DFT results

Task: estimate the r2SCAN on HSE06 geometries result for Cu on Ga's site in wurtzite GaN in P63mc (charge +1, spin 3/2, about C3v symmetry, nucleus: Ga with 4 N at 1.93 to 1.97 Å, 3.2 Å from the atom with the most spin, mean of 9 alike).
Answer: nuclear quadrupole coupling constant (NQCC) of gallium-69 8.42 MHz and spin-up minus spin-down electron count in the atom's Voronoi cell 0.001 electrons

Task: estimate the r2SCAN result for Si segregated at the Σ3 (112)[1-10] symmetric tilt grain boundary in fcc Rh (solute on the Rh site 0.5 Å away from the interface plane, boundary area of 0.71 nm² per solute atom) (remark: this method missed its lab check).
Answer: impurity segregation energy with respect to the substitutional position in bulk Rh (negative = attractive) -0.23 eV

Q: What does ωB97M-V//r2SCAN+rVV10 give for the ligand transfer F* + AlCl(CH3)2 → Cl* + AlF(CH3)2, which hands Cl to a top Ga atom (originally bonded to 3 F and 2 O; already with 2 Cl in place of as many F) on fluorinated beta-Ga2O3(010), 11.6 F/nm² (A = 1.37 nm² per surface cell) (remark: not checked against measurements; other bonds change too; the surface is metastable, as it has a lower form)?
A: The energy of the adsorbed product state with respect to the separated reactants is -1.81 eV.

Q: What does PBEsol give for N substituting for O in a stack of amorphous SiO2 sandwiched between Mo(110) electrodes, with 1.8 nm⁻² of excess O (1.5 Å from the outermost electrode layer at interface 1, site with 2 Mo + 1 Si nearest neighbours, areal density 8.9×10¹³ cm⁻²) (remark: one site in one model; includes a wider rearrangement of the stack; not checked against measurements)?
A: The formation energy with E_F at the electrode Fermi level, relative to N2 and O2 molecules is 1.81 eV.

Task: estimate the r2SCAN+rVV10 on rescaled PBEsol geometries result for the step running along the [010] direction on the (100) facet of Al in Fm-3m (unreconstructed, monatomic step, from vicinal (301), terrace width 6.0 Å) (remark: rough, as it depends on the slab's thickness; such dipoles came out smaller than the few measured ones).
Answer: step dipole per period along the edge (positive values lower the work function) 0.052 D

Task: estimate the RPBE//rev-vdW-DF2 result for the reaction Ru(tmm)(CO)3* → Ru(tmm)(CO)2* + CO* on Ru(0001) precovered with 5.0 O per nm² (1.59 nm² cell, tmm: trimethylenemethane) (remark: the clean surface's value is doubtful).
Answer: ΔE_a,app (covered − clean), with gas-phase reference states 0.75 eV

Q: What does PBE0-D3(BJ)/SMD//B3LYP-D4 give for the aqueous cleavage of the Ge-Si bond of Ge(OSiH3)3-SiH3 (a cluster model of SiGe under its native oxide) by OH⁻ (3 further explicit waters, etchant at 1 mol/L, associative path) (remark: this method missed its lab check; ωB97M-V's barriers for Ge and SiGe are far above those from measured etch rates)?
A: The overall free-energy barrier ΔG‡ (25 °C, largest climb from the reactants or any earlier minimum) is 99.0 kJ/mol and the common logarithm of the transition-state theory (TST) rate per bond per second in 1 molar etchant at 25 °C is -4.6.

Task: estimate the r2SCAN ΔSCF on r2SCAN+rVV10 geometries result for a C atom (in C6H19N2Si, which has no bond to the surface; bonded to 3 H and Si; C-Si 1.84 Å) of reacted SiMe2(NMe2)2 (turned into C6H19N2Si (with H from the slab, with no bond to the surface)) on (111) face of TiN with a full O adlayer, one-third H-capped, occupying the positions of the missing next N layer (adsorption density 1.08 nm⁻²) (remark: not checked against measurements; an idealized termination; other products may be lower; the hole is probably overscreened in this small cell; a charge-transfer final state, so the main line may lie higher).
Answer: vacuum-referenced C 1s binding-energy shift (work function of the adsorbate-free surface added) vs. gas-phase SiMe2(NMe2)2 (C bonded to 3 H and Si) -0.18 eV and final-state (screening) part of the C 1s shift (relative to C bonded to 3 H and Si in gaseous SiMe2(NMe2)2, after adding the adsorbate-free surface's work function) -1.48 eV